First-principles data

Meep, on r²SCAN gives MgCu2Si in Fm-3m a polarization extinction ratio (PER) of the wire grid at 365 nm of 29.3 dB and a wire-grid polarizer transmittance at 365 nm of 75 %. Meep, on r²SCAN+rVV10 predicts that 1T-TaSe2 in P-3m1 has a polarization extinction ratio (PER) of the wire grid at 365 nm of 9.9 dB and a wire-grid polarizer transmittance at 365 nm of 77 %.